DFT results

Formula, Space group, Case, Theory, Remark, Result
In1 Ru3 Sc2, "Cmmm, No. 65", -, r2SCAN+D3(BJ)-ATM, -, formation energy per atom -0.44 eV per atom
La3Rh2PtSn3, P-62m, "(10-10) surface, 19.4 Å film", r2SCAN+SOC, doubtful: it includes the strain energy of another functional's geometry, γ_surf 1.09 J/m²
Ni1 Si1 Ti1, "P-62m, No. 189", "(10-10) surface, d_slab = 20.9 Å", r²SCAN, -, mean distance to the closest neighbouring atom 2.402 angstrom; geometric slab thickness excluding atomic radii 19.94 angstrom; shortest interatomic distance 2.283 angstrom
delta-Pd2Al3, -, "Pb incorporated on the Pd sublattice, 5.56% Pb-doped", MS-B86bl, -, electronic density of states near the Fermi level (within about 0.4 eV) 0.218 states/eV per atom
RuPt2Al4, R-3m, "(11-20) surface, 10.5 Å film", HSE12s+SOC, -, calculated VBM–CBM gap 0.00 eV
BGe5N8, P1, far pair, r2SCAN+D3(BJ)-ATM, "doubtful: the moment doesn't fit the electron count, so bands are partly filled on this k-mesh", calculated largest Eg near the Fermi energy 2.901 eV; calculated electronic gap between occupied and empty levels 0.000 eV
Ag3 Al4 Cu1 La2, "P-4m2, No. 115", -, MVS, -, electronic density of states near the Fermi level (within about 0.4 eV) 0.559 states/eV per atom
IrPtSi, F-43m, -, HISS, -, electronic density of states near the Fermi level (within about 0.4 eV) 0.208 states/eV per atom
Au3 Bi1 Na2 Rb1 Sb1, "R3m, No. 160", -, LDA, -, V/N 25.3 Å^3/atom
Ge1 Si14 Sn1, "P1, No. 1", -, GGA-PBEsol, -, cell parameter a 3.893 angstrom; b 3.896 angstrom; lattice constant c 25.62 angstrom
Ag1 Cu1 La1 Y1, -, "(110)-oriented slab, ~8 Å thick, outermost Ag replaced by Cd", HSE12s, -, calculated VBM–CBM gap 0.00 eV
Ba1 La1 N1 O1, "Pca2_1, No. 29", "neutral N interstitial, supercell size: 32 atoms, reference: pure elements", r2SCAN+D4, doubtful: it includes the strain energy of another functional's geometry, E_f 0.39 eV
Ge4 Si3, "Imm2, No. 44", "In incorporated on the Si sublattice (site 6 of 6), 1 out of 12", LDA, -, calculated electronic gap between occupied and empty levels 0.000 eV
As3 Ga2 In1, "Pmm2, No. 25", "Al incorporated on the Ga sublattice (site 2 of 3), 1 out of 8", GGA-PBEsol, -, ΔE_sub -0.23 eV
Fe3Co2, P4/mmm, "(110) surface, 5.9 Å film", GGA-PBEsol, -, net spin moment 2.30 Bohr magnetons per atom
V3WCr, C2/m, "(001) surface, 5.8 Å film", N12, -, work function Φ 3.50 eV
Bi1 In2 Ti5, "I4/mmm, No. 139", "Tl incorporated on the In sublattice, 1 out of 8", r²SCAN, -, ΔE_sub 0.64 eV
As3 Ge1 V12, "Fm-3, No. 202", -, GGA-PBEsol, -, V/N 12.9 Å^3/atom
SrRuIrGa2, I-4m2, "(100) surface, 8.5 Å film", HSE03, -, electronic density of states near the Fermi level (within about 0.2 eV) 0.450 states/eV per atom
PdAg2, I4/mmm, "(001) surface, 5.9 Å film", WC, -, work function Φ 4.25 eV
B2 Mn1 O6 Ti1, "R-3, No. 148", "neutral H interstitial, supercell size: 40 atoms", LAK, -, calculated largest Eg near the Fermi energy 1.309 eV; calculated electronic gap between occupied and empty levels 0.000 eV
In1 Ir8, "I4/mmm, No. 139", -, GGA-PBEsol, -, electronic density of states near the Fermi level (within about 0.2 eV) 1.157 states/eV per atom; G_Hill 159.3 GPa; Young's modulus E in the Hill approximation 410.4 GPa; single-crystal elastic constant C11 529.2 GPa; single-crystal elastic constant C12 210.5 GPa; single-crystal elastic constant C13 223.9 GPa
melilite-type K2CoV2O7, -, -, r²SCAN, -, max. atomic spin moment ms 2.512 μB
La2Cu3Ga4Ge, P-4m2, -, r²SCAN, -, cell parameter a 4.251 angstrom; lattice constant c 10.33 angstrom